Relaxed structures from a DFT study of CH3C(C)(O)O adsorbed on Ir(100)

They can include metastable forms and reference structures, such as a clean host or a free molecule. Learned potentials proposed many of the starting structures, and made any amorphous part.

A slab (C3H3Ir80O2), relaxed in rev-vdW-DF2 with the first 48 atoms held:
88
Lattice="10.9144 0 0 0 10.9144 0 0 0 25" pbc="T T F"
Ir 0 0 6
Ir 2.729 0 6
Ir 5.457 0 6
Ir 8.186 0 6
Ir 0 2.729 6
Ir 2.729 2.729 6
Ir 5.457 2.729 6
Ir 8.186 2.729 6
Ir 0 5.457 6
Ir 2.729 5.457 6
Ir 5.457 5.457 6
Ir 8.186 5.457 6
Ir 0 8.186 6
Ir 2.729 8.186 6
Ir 5.457 8.186 6
Ir 8.186 8.186 6
Ir 1.364 1.364 7.929
Ir 4.093 1.364 7.929
Ir 6.822 1.364 7.929
Ir 9.55 1.364 7.929
Ir 1.364 4.093 7.929
Ir 4.093 4.093 7.929
Ir 6.822 4.093 7.929
Ir 9.55 4.093 7.929
Ir 1.364 6.822 7.929
Ir 4.093 6.822 7.929
Ir 6.822 6.822 7.929
Ir 9.55 6.822 7.929
Ir 1.364 9.55 7.929
Ir 4.093 9.55 7.929
Ir 6.822 9.55 7.929
Ir 9.55 9.55 7.929
Ir 0 0 9.859
Ir 2.729 0 9.859
Ir 5.457 0 9.859
Ir 8.186 0 9.859
Ir 0 2.729 9.859
Ir 2.729 2.729 9.859
Ir 5.457 2.729 9.859
Ir 8.186 2.729 9.859
Ir 0 5.457 9.859
Ir 2.729 5.457 9.859
Ir 5.457 5.457 9.859
Ir 8.186 5.457 9.859
Ir 0 8.186 9.859
Ir 2.729 8.186 9.859
Ir 5.457 8.186 9.859
Ir 8.186 8.186 9.859
Ir 1.364 1.371 11.8
Ir 4.1 1.36 11.819
Ir 9.543 1.36 11.819
Ir 1.364 4.098 11.806
Ir 4.085 4.097 11.802
Ir 6.822 4.089 11.806
Ir 9.558 4.097 11.802
Ir 1.364 6.823 11.813
Ir 4.082 6.818 11.797
Ir 6.822 6.812 11.806
Ir 9.561 6.818 11.797
Ir 1.364 9.539 11.819
Ir 4.111 9.557 11.849
Ir 6.822 9.553 11.83
Ir 9.533 9.557 11.849
Ir 6.822 1.333 11.875
Ir 0.031 0.008 13.63
Ir 2.697 0.008 13.63
Ir 0.005 2.736 13.632
Ir 2.723 2.736 13.632
Ir 5.447 2.762 13.63
Ir 8.196 2.762 13.63
Ir 0.001 5.457 13.633
Ir 2.727 5.457 13.633
Ir 5.45 5.451 13.629
Ir 8.193 5.451 13.629
Ir 2.736 8.175 13.64
Ir 10.907 8.175 13.64
Ir 5.381 0.058 13.74
Ir 8.262 0.058 13.739
Ir 5.445 8.159 13.751
Ir 8.198 8.159 13.751
C 6.822 8.77 14.956
O 5.681 10.733 15.67
O 7.962 10.734 15.669
C 6.822 9.953 15.954
C 6.823 9.527 17.407
H 5.927 8.928 17.619
H 7.721 8.932 17.618
H 6.821 10.426 18.038

A slab (C3H3Ir80O2), relaxed in rev-vdW-DF2 with the first 48 atoms held:
88
Lattice="10.9144 0 0 0 10.9144 0 0 0 25" pbc="T T F"
Ir 0 0 6
Ir 2.729 0 6
Ir 5.457 0 6
Ir 8.186 0 6
Ir 0 2.729 6
Ir 2.729 2.729 6
Ir 5.457 2.729 6
Ir 8.186 2.729 6
Ir 0 5.457 6
Ir 2.729 5.457 6
Ir 5.457 5.457 6
Ir 8.186 5.457 6
Ir 0 8.186 6
Ir 2.729 8.186 6
Ir 5.457 8.186 6
Ir 8.186 8.186 6
Ir 1.364 1.364 7.929
Ir 4.093 1.364 7.929
Ir 6.822 1.364 7.929
Ir 9.55 1.364 7.929
Ir 1.364 4.093 7.929
Ir 4.093 4.093 7.929
Ir 6.822 4.093 7.929
Ir 9.55 4.093 7.929
Ir 1.364 6.822 7.929
Ir 4.093 6.822 7.929
Ir 6.822 6.822 7.929
Ir 9.55 6.822 7.929
Ir 1.364 9.55 7.929
Ir 4.093 9.55 7.929
Ir 6.822 9.55 7.929
Ir 9.55 9.55 7.929
Ir 0 0 9.859
Ir 2.729 0 9.859
Ir 5.457 0 9.859
Ir 8.186 0 9.859
Ir 0 2.729 9.859
Ir 2.729 2.729 9.859
Ir 5.457 2.729 9.859
Ir 8.186 2.729 9.859
Ir 0 5.457 9.859
Ir 2.729 5.457 9.859
Ir 5.457 5.457 9.859
Ir 8.186 5.457 9.859
Ir 0 8.186 9.859
Ir 2.729 8.186 9.859
Ir 5.457 8.186 9.859
Ir 8.186 8.186 9.859
Ir 9.544 1.347 11.849
Ir 1.368 1.375 11.798
Ir 4.089 1.372 11.802
Ir 6.825 1.358 11.819
Ir 1.363 4.093 11.813
Ir 4.088 4.093 11.806
Ir 6.815 4.093 11.8
Ir 9.561 4.093 11.819
Ir 1.368 6.811 11.798
Ir 4.089 6.814 11.802
Ir 6.825 6.828 11.819
Ir 9.544 6.839 11.849
Ir 1.374 9.55 11.806
Ir 4.096 9.55 11.807
Ir 9.547 9.55 11.83
Ir 6.852 9.55 11.875
Ir 2.735 0.007 13.629
Ir 5.424 0.01 13.63
Ir 0.01 2.721 13.641
Ir 2.729 2.73 13.633
Ir 5.45 2.734 13.632
Ir 8.178 2.76 13.63
Ir 8.178 5.426 13.63
Ir 0.01 5.465 13.64
Ir 2.729 5.456 13.633
Ir 5.45 5.452 13.632
Ir 2.735 8.179 13.629
Ir 5.424 8.176 13.63
Ir 8.128 0.076 13.739
Ir 8.128 8.109 13.74
Ir 0.026 0.012 13.75
Ir 0.026 8.173 13.75
C 10.329 9.55 14.955
O 8.367 8.409 15.67
O 8.365 10.69 15.669
C 9.146 9.55 15.954
C 9.575 9.551 17.407
H 10.185 8.662 17.613
H 10.16 10.455 17.62
H 8.677 9.536 18.039

A slab (C3H3Ir80O2), relaxed in rev-vdW-DF2 with the first 48 atoms held:
88
Lattice="10.9144 0 0 0 10.9144 0 0 0 25" pbc="T T F"
Ir 0 0 6
Ir 2.729 0 6
Ir 5.457 0 6
Ir 8.186 0 6
Ir 0 2.729 6
Ir 2.729 2.729 6
Ir 5.457 2.729 6
Ir 8.186 2.729 6
Ir 0 5.457 6
Ir 2.729 5.457 6
Ir 5.457 5.457 6
Ir 8.186 5.457 6
Ir 0 8.186 6
Ir 2.729 8.186 6
Ir 5.457 8.186 6
Ir 8.186 8.186 6
Ir 1.364 1.364 7.929
Ir 4.093 1.364 7.929
Ir 6.822 1.364 7.929
Ir 9.55 1.364 7.929
Ir 1.364 4.093 7.929
Ir 4.093 4.093 7.929
Ir 6.822 4.093 7.929
Ir 9.55 4.093 7.929
Ir 1.364 6.822 7.929
Ir 4.093 6.822 7.929
Ir 6.822 6.822 7.929
Ir 9.55 6.822 7.929
Ir 1.364 9.55 7.929
Ir 4.093 9.55 7.929
Ir 6.822 9.55 7.929
Ir 9.55 9.55 7.929
Ir 0 0 9.859
Ir 2.729 0 9.859
Ir 5.457 0 9.859
Ir 8.186 0 9.859
Ir 0 2.729 9.859
Ir 2.729 2.729 9.859
Ir 5.457 2.729 9.859
Ir 8.186 2.729 9.859
Ir 0 5.457 9.859
Ir 2.729 5.457 9.859
Ir 5.457 5.457 9.859
Ir 8.186 5.457 9.859
Ir 0 8.186 9.859
Ir 2.729 8.186 9.859
Ir 5.457 8.186 9.859
Ir 8.186 8.186 9.859
Ir 1.369 1.355 11.809
Ir 4.091 1.363 11.807
Ir 6.817 1.379 11.797
Ir 9.558 1.372 11.812
Ir 1.385 4.078 11.777
Ir 4.105 4.091 11.799
Ir 6.845 4.12 11.834
Ir 9.547 4.113 11.838
Ir 1.365 6.826 11.835
Ir 4.093 6.825 11.81
Ir 6.847 6.827 11.841
Ir 9.56 6.829 11.839
Ir 1.347 9.542 11.829
Ir 4.08 9.557 11.804
Ir 6.825 9.555 11.802
Ir 9.558 9.553 11.835
Ir 2.732 0.004 13.636
Ir 5.452 0.009 13.628
Ir 8.168 0.042 13.619
Ir 10.913 0.019 13.639
Ir 0.013 2.728 13.623
Ir 2.739 2.724 13.628
Ir 5.46 2.732 13.628
Ir 8.185 2.718 13.639
Ir 2.767 5.435 13.625
Ir 5.446 5.455 13.637
Ir 2.745 8.191 13.639
Ir 5.433 8.201 13.623
Ir 0.067 5.341 13.719
Ir 8.058 8.26 13.692
Ir 8.161 5.456 13.755
Ir 0.066 8.248 13.906
C 10.722 6.653 15.018
O 9.292 8.321 15.282
O 8.514 6.061 15.689
C 9.541 6.892 15.929
C 9.796 7.121 17.395
H 10.578 7.879 17.532
H 10.116 6.177 17.857
H 8.865 7.459 17.87

A slab (C3H3Ir80O2), relaxed in rev-vdW-DF2 with the first 48 atoms held:
88
Lattice="10.9144 0 0 0 10.9144 0 0 0 25" pbc="T T F"
Ir 0 0 6
Ir 2.729 0 6
Ir 5.457 0 6
Ir 8.186 0 6
Ir 0 2.729 6
Ir 2.729 2.729 6
Ir 5.457 2.729 6
Ir 8.186 2.729 6
Ir 0 5.457 6
Ir 2.729 5.457 6
Ir 5.457 5.457 6
Ir 8.186 5.457 6
Ir 0 8.186 6
Ir 2.729 8.186 6
Ir 5.457 8.186 6
Ir 8.186 8.186 6
Ir 1.364 1.364 7.929
Ir 4.093 1.364 7.929
Ir 6.822 1.364 7.929
Ir 9.55 1.364 7.929
Ir 1.364 4.093 7.929
Ir 4.093 4.093 7.929
Ir 6.822 4.093 7.929
Ir 9.55 4.093 7.929
Ir 1.364 6.822 7.929
Ir 4.093 6.822 7.929
Ir 6.822 6.822 7.929
Ir 9.55 6.822 7.929
Ir 1.364 9.55 7.929
Ir 4.093 9.55 7.929
Ir 6.822 9.55 7.929
Ir 9.55 9.55 7.929
Ir 0 0 9.859
Ir 2.729 0 9.859
Ir 5.457 0 9.859
Ir 8.186 0 9.859
Ir 0 2.729 9.859
Ir 2.729 2.729 9.859
Ir 5.457 2.729 9.859
Ir 8.186 2.729 9.859
Ir 0 5.457 9.859
Ir 2.729 5.457 9.859
Ir 5.457 5.457 9.859
Ir 8.186 5.457 9.859
Ir 0 8.186 9.859
Ir 2.729 8.186 9.859
Ir 5.457 8.186 9.859
Ir 8.186 8.186 9.859
Ir 4.095 1.359 11.806
Ir 6.834 1.363 11.819
Ir 9.549 1.363 11.839
Ir 1.363 4.085 11.818
Ir 4.098 4.104 11.792
Ir 6.843 4.082 11.811
Ir 1.378 6.827 11.797
Ir 4.095 6.824 11.806
Ir 6.82 6.821 11.795
Ir 9.551 6.826 11.809
Ir 4.096 9.545 11.803
Ir 6.821 9.543 11.791
Ir 1.367 9.558 11.809
Ir 9.562 9.561 11.849
Ir 1.353 1.365 11.853
Ir 9.572 4.077 11.858
Ir 2.784 2.748 13.618
Ir 5.438 2.737 13.622
Ir 0.017 5.496 13.624
Ir 2.743 5.471 13.63
Ir 5.462 5.461 13.625
Ir 8.173 5.475 13.628
Ir 0.011 8.16 13.631
Ir 2.739 8.181 13.631
Ir 5.458 8.179 13.626
Ir 8.168 8.157 13.633
Ir 2.766 10.901 13.626
Ir 5.455 10.906 13.625
Ir 8.065 2.754 13.72
Ir 0.122 2.868 13.81
Ir 8.073 10.89 13.752
Ir 0.089 10.807 13.869
C 9.447 0.308 14.979
O 0.451 1.427 15.335
O 9.481 2.689 15.283
C 9.964 1.441 15.81
C 9.856 1.388 17.302
H 8.796 1.422 17.591
H 10.302 0.457 17.677
H 10.381 2.251 17.733
